Calculated properties

an As vacancy near the interface of HfO2 on In-terminated InAs(001), 1.9 Å into the InAs from interface 1, the upper cation-terminated (001) face of InAs against HfO2, at a site bonded to 4 In | TASK (remark: one site in one model; a metastable level in HSE06; includes a wider rearrangement of the stack; not converged with the cell's size; the same calculation in HSE06 missed its lab check) | Et − Ev (0/-1), InAs 0.48 eV
4H-SiC, B replacing Si complexed with Ga replacing Si (BSi–GaSi), 4H polytype, charge 0, on the Si site with 4 C at 1.89 to 1.90 Å, atom: Ga with 4 C at 1.97 to 2.15 Å, part of the defect | DFT (r2SCAN) | ground-state partial charge on gallium from Bader analysis 1.22 e
protolytic elimination of HCl from HfCl4 + CH3CH2OH to form Hf(CH3CH2O)Cl3 in the gas phase | PW6B95-D3(BJ)//ωB97X-D3(BJ) (remark: the same calculation in ωB97M-V missed its lab check on activation energies) | 298 K activation enthalpy for the singlet channel measured from the separated-reactant asymptote -2.8 kJ mol⁻¹
alpha-quartz SiO2 (space group P3221), vacancy of Si next to interstitial H, net spin 1 μB at charge -2 and 0 μB at charge -3, in a metastable form at charge -2 | HISS (remark: one charge is never the lowest (negative U); an unsure charge correction; such values missed their lab check) | ΔE_rel at q = -2, initial geometry q = -3 1.43 eV | dimensionless Huang–Rhys coupling constant S for the defect relaxing in charge state -2 from its charge -3 geometry 31 | effective phonon frequency ħΩ for charge state -2 in the -2/-3 configuration coordinate diagram 38 meV | ΔE_rel at q = -3, initial geometry q = -2 1.47 eV | dimensionless Huang–Rhys coupling constant S for the defect relaxing in charge state -3 from its charge -2 geometry 30 | effective phonon frequency ħΩ for charge state -3 in the -2/-3 configuration coordinate diagram 41 meV
free-standing ZrO2 slab (parent phase: polar orthorhombic Pca21, orientation: (101), cation layers: 8), polar axis: c, adsorbate: O as peroxide, atoms added per face per cell: 1, cell area: 37 Å² | r²SCAN+rVV10 (remark: not checked against measurements; includes the effect of the field from its faces' net charge; it may have no barrier to the lower form; only metastable) | surface excess energy per unit area relative to the parent crystal and gaseous O2 at 0 K, averaged over both sides 2.117 J m⁻² | E_form from bulk monoclinic P21/c and free molecular O2 at 0 K 647.1 meV per cation | E − E_min (E_min: lowest energy found for this film) 78 meV per cation
CHCHCHC* + O* → CCHCHC* + OH* step on the (100) surface of Rh | harmonic transition-state theory on r²SCAN+rVV10//rev-vdW-DF2 (remark: the same calculation in rev-vdW-DF2 missed its lab check on barriers) | base-10 logarithm of the per-site forward rate constant in s⁻¹ at 200 °C and unit coverages 3.5 | base-10 logarithm of the per-site forward rate constant in s⁻¹ at 300 °C and unit coverages 5.1 | base-10 logarithm of the per-site forward rate constant in s⁻¹ at 400 °C and unit coverages 6.3 | log10 of the backward rate constant in site⁻¹ s⁻¹ at 300 °C and unit coverages 1.0
SiH2I2 on the Si-terminated (111) surface of CoSi2 precovered with 5.4 Co/nm², periodic surface cell of 1.12 square nanometres | optB88-vdW//rev-vdW-DF2 (remark: the same calculation in rev-vdW-DF2 missed its lab check on clean surfaces; an adsorbed state may be short-lived; it may split as it lands) | energy of adsorption (negative = exothermic) -2.79 eV
uncovered (110) face of molybdenum, band of the Al-C stretch of CH3 bonded to Al and Mo (mixed with the Mo-C stretch of CH3 bonded to Al and Mo; one mode per cell) at the reacting site after the step AlMe3 → AlMe2* + Me*, slab model with a cell area of 1.1 nm² | r²SCAN+rVV10 (remark: not checked against measurements; the product may have lower forms) | absolute IR intensity A per cell (E-field perpendicular to the surface) 3.2 km/mol
cleavage of Si2H6* to 2 SiH3* on Co/Si-terminated CoSi(100) at 3.4 CH2CHCH2 nm⁻² precoverage, periodic surface cell of 1.17 square nanometres | RPBE//rev-vdW-DF2 (remark: not checked against measurements; the layer rearranges into a higher form than its reference, and a lower one may exist; an adsorbed state may be short-lived; it may split as it lands) | reaction energy at infinite separation of the adsorbed species 0.11 eV
non-crystalline Ga-Zn oxide of metal composition Ga:Zn = 2:1, O atom (neighbours Ga at 1.81 Å (which has 4 O), Zn at 1.90 Å (4 O), Zn at 1.90 Å (4 O); 3.13 Å from the defect) at an O vacancy (charge +2; the missing O was bonded to 2 Ga and 2 Zn; nearest metals Ga at 2.1 Å, Zn at 2.2 Å, Ga at 2.4 Å, Ga at 3.5 Å and Zn at 3.5 Å), broadening of 1 eV, energy axis shifted so the ZnO peak matches experiment | r²SCAN with a full core hole (remark: such values missed their lab check; a learned potential made the glass; includes a lasting rearrangement of the glass) | E_onset (O K-edge, σ = 0.25 Mb) 532.19 eV | centre of gravity of the oxygen K-edge X-ray absorption spectrum over 528–548 eV 538.69 eV | energy of the sole O K-edge XANES peak 537.6 eV
amorphous multicomponent oxide with In, Ga and Zn cations in a mole ratio of 1:3:2, O atom (of a hydroxyl; neighbours Ga at 1.87 Å (which has 4 O), In at 2.20 Å (5 O); H at 0.975 Å; 0.97 Å from the defect) at interstitial H (charge +1; as a hydroxyl; nearest metals Ga at 2.4 Å, In at 2.6 Å, Ga at 2.7 Å, Zn at 2.9 Å and Ga at 3.2 Å) | LAK ΔSCF on r²SCAN geometries (remark: a learned potential made the glass; without the cell's charged background, about 0.2 eV higher per unit of positive charge) | O 1s chemical shift in binding energy, referenced to the average of all O sites in the defect-free film 1.77 eV
VCl4···H2O2 precursor complex on the gas-phase protolysis pathway to V(OOH)Cl3 + HCl, calculated as a doublet | PW6B95-D3(BJ)//ωB97X-D3(BJ) (remark: not checked against measurements) | ΔH_298 with respect to the isolated reactants -32.6 kJ mol⁻¹
MoCl5* → MoCl4* + Cl* on Mo3Si(110), Si-terminated, 3.0 N(CH3)2 nm⁻² precoverage, periodic surface cell of 1.35 square nanometres | RPBE//rev-vdW-DF2 (remark: the layer rearranges into a higher form than its reference, and a lower one may exist) | transition-state energy relative to the adsorbed reactant 0.27 eV | Ea,app (from the gas-phase reactant) -0.32 eV | coverage-induced shift of the transition-state energy from its clean-surface value, both relative to the gas phase 1.43 eV
an extra Sn atom in amorphous HfO2, charge +3, mean over cells' lowest sites | DFT (r2SCAN) (remark: a learned potential made the glass) | Sn Bader charge 1.93 e | spin moment of the whole cell (N↑ − N↓) 1 μB
non-crystalline In-Ga oxide of metal composition In:Ga = 1:1, O atom (bonded to 2 In and 1 Ga; 2.93 Å from the defect) at interstitial H (charge -1; as H on metal; nearest metals Ga at 1.7 Å, In at 1.8 Å, Ga at 2.7 Å, In at 3.1 Å and Ga at 3.3 Å) | DFT (r2SCAN) (remark: not checked against measurements; a learned potential made the glass; usually not the lowest form at this charge; includes a lasting rearrangement of the glass; without the cell's charged background, about 0.2 eV higher per unit of positive charge; with the core hole its sign may differ) | O 1s XPS binding energy shift (initial-state approximation) referenced to the mean of all O sites in the defect-free film 0.21 eV | initial-state O 1s core-level binding energy shift relative to the same atom in the defect-free structure 0.26 eV
W (space group Pm-3n), I trapped at a vacancy, the lowest of the inequivalent W sites, I next to 14 W, including the vacancy's formation, I taken from HI with release of H2 | RPBE on rescaled r²SCAN geometries (remark: not checked against measurements) | E_sol (no ZPE) 5.23 eV | solution energy including r2SCAN zero-point energy 5.25 eV
amorphous multicomponent oxide with In, Ga and Zn cations in a mole ratio of 2:1:3, In atom (neighbours O at 2.03, 2.05, 2.07 and 2.12 Å; nearest metal In at 3.11 Å; 2.44 Å from the defect) at an O vacancy (charge +2; the missing O was bonded to 2 In and 1 Zn; nearest metals Zn at 2.1 Å, In at 2.4 Å, In at 2.8 Å, Zn at 3.1 Å and Zn at 3.1 Å) | DFT (r2SCAN) (remark: not checked against measurements; a learned potential made the glass; includes a lasting rearrangement of the glass; without the cell's charged background, about 0.2 eV higher per unit of positive charge; with the core hole its sign may differ) | In 1s XPS binding energy shift (initial-state approximation) referenced to the mean of all In sites in the defect-free film 0.42 eV | initial-state In 1s core-level binding energy shift relative to the same atom in the defect-free structure 0.60 eV
amorphous multicomponent oxide with In, Ga and Zn cations in a mole ratio of 3:2:1, O atom (bonded to 1 In and 2 Ga; 3.18 Å from the defect) at an O vacancy (charge 0; the missing O was bonded to 4 In; nearest metals In at 1.7 Å, In at 2.1 Å, In at 2.1 Å, In at 2.3 Å and Ga at 3.3 Å) | DFT (r2SCAN) (remark: such values missed their lab check; a learned potential made the glass) | ¹⁷O quadrupole coupling C_Q (eQV_zz/h) 4.34 MHz | asymmetry parameter η of the electric field gradient tensor 0.52
periclase (MgO), Ti replacing Mg complexed with the H interstitial (Ti_Mg–H_i), charge +1, atom: O with 1 Ti at 2.10 Å and 5 Mg at 2.13 to 2.21 Å, 2.1 Å from the defect | HSE06 ΔSCF on r²SCAN geometries (remark: such values missed their lab check) | O 1s core-level shift (CLS) referenced to the ideal bulk crystal 0.65 eV
the gas-phase dissociation S(NHMe)(NEtMe) → S(NEtMe) + NHMe | r²SCAN-D4//ωB97X-D3(BJ) (remark: not checked against measurements) | BDE at 0 K 1.98 eV
molybdenum silicide MoSi2 (space group I4/mmm), Cr replacing Si (CrSi) | DFT (r2SCAN) | net Bader charge of chromium 0.70 e | atomic magnetic moment of chromium 2.85 μB | defect relaxation volume 3.6 Å3 | minimum Cr-Si distance 2.57 Å | minimum Cr-Mo distance 2.61 Å
N,F-codoped tetragonal Hf0.5Zr0.5O2 (P42/nmc) with anion-site fractions of 3.12% N and 3.12% F, 0 GPa, Hf16Zr16O60N2F2 quasirandom supercell, single configuration | r²SCAN+rVV10 (remark: the tetragonal cell is distorted, and is tetragonal only on average) | average AIM (Bader) charge of Hf 2.72 e | average AIM (Bader) charge of Zr 2.69 e | average AIM (Bader) charge of O -1.36 e | average AIM (Bader) charge of F -0.82 e | average AIM (Bader) charge of N -1.72 e
reaction Cu(hfac)(vtms)(g) + 11/6 [AlH(CH3)2]3(g) → CuAl2(s) + AlH2(hfac)(g) + 5/2 Al(CH3)3(g) + vtms(g) + 7/2 CH4(g), hfac: hexafluoroacetylacetonate, vtms: vinyltrimethylsilane, SiC5H12 | CCSD(T) with measured sublimation enthalpies and rev-vdW-DF2's formation energy of the solid | ΔH_298K for the reaction -1.02 eV
amorphous InGaZnO4 surface with 6.9 OH groups per nm², band of the Ga-O stretch of OH bonded to Ga (one mode per cell) at the reacting site before the step O-H* + O-SiH2(NEt2)* → (O)2SiH2* + HNEt2 (earlier: SiH2(NEt2)2 binds at O-H and loses NEt2 as HNEt2), slab model with a cell area of 1.2 nm² | r²SCAN+rVV10 (remark: such values missed their lab check in r2SCAN+rVV10; one small patch, and a learned potential made the glass) | harmonic vibrational frequency 621 cm^-1
Cl-transfer step from adsorbed Al(CH3)Cl to the Ni(111) surface, Al(CH3)Cl* → Al(CH3)* + Cl* | RPBE//rev-vdW-DF2 (remark: this method puts whole depositions too far uphill) | reaction energy at infinite separation of the adsorbed species -0.08 eV
HfSiO4 (space group I4_1/amd), Co replacing Hf (CoHf), charge -2, spin 3/2, about Cs symmetry, nucleus: O with 1 Si at 1.61 Å, 1 Co at 2.15 Å and 1 Hf at 2.16 Å, 2.15 Å from the atom with the most spin, mean of 2 alike | PBEsol on HSE06 geometries (remark: the sign means little, as η is near 1) | oxygen-17 quadrupole coupling constant (QCC) 2.74 MHz
one adsorbed W atom on an Mg(0001) substrate | transition-state theory on PBEsol with r²SCAN+rVV10's prefactor (remark: the same calculation in r2SCAN+rVV10 missed its lab check on barriers; the adatom is metastable, as it's lower once it enters or rearranges the surface; only a scale, as the barrier is under 3 kT) | k_hop per path along the easiest direction (T = 25 °C) 1.7e+11 s⁻¹ | k_hop per path along the easiest direction (T = 100 °C) 2.6e+11 s⁻¹ | k_hop per path along the easiest direction (T = 250 °C) 4.1e+11 s⁻¹ | k_hop per path along the easiest direction (T = 400 °C) 5.2e+11 s⁻¹
tantalum nitride TaN (space group P-62m), Co replacing N (CoN) | PBEsol on r²SCAN geometries (remark: not checked against measurements; may not be converged with the cell's size) | solution energy of Co relative to bulk Co and N2 6.37 eV
H at an interstitial site of a-InGaSnZnO (In:Ga:Sn:Zn = 2:1:1:2), 145-atom cell, configuration 4 | HSE06 (relaxed in HSE06) (remark: a learned potential made the glass; the activation energy is too high, to judge by measurements on In-Ga-Zn oxides) | Em (long-range, from the deepest site), q = +1 1.35 eV
GaN(0001), with three F for every four top Ga atoms, top Ga atom (originally bonded to 3 N and 3 F) carrying 1 HCOO (the surface has 1 F fewer), 1.40 nm² cell | r²SCAN+rVV10 (remark: the polar slab has an unscreened field) | atomic charge of Ga from Bader analysis 1.75 e | total Bader charge on the ligands -0.62 e | outward displacement of the Ga atom -0.12 Å | minimum bond length of the Ga atom to the surface 1.93 Å | number of remaining Ga–surface bonds 3
short-circuited W(110)/ZrO2(001)/W(110) capacitor with a polar Pca2_1 film, 10 cation planes thick, bcc W strained to fit the film, abrupt single-domain model, polarization counted from cubic fluorite, at the interface that the polarization points away from | r²SCAN+rVV10 (remark: not checked against measurements) | interfacial O–W contact density (O in the film, W in the electrode) 17.5 per nm² | d_min(O_film–W_electrode) 2.04 Å | mean contact distance d(O_film–W_electrode) 2.16 Å | interfacial Zr–W contact density (Zr in the film, W in the electrode) 28.8 per nm² | d_min(Zr_film–W_electrode) 2.98 Å | mean contact distance d(Zr_film–W_electrode) 3.46 Å
Al-Ti compound Al3Ti (space group I4/mmm), freestanding 2.28-nm-thick (112)-oriented thin film, D0_22 structure, 10 atomic layers thick | PBEsol on rescaled r²SCAN geometries (remark: functionals differ widely on its moments) | N(EF) 0.535 states/(eV atom)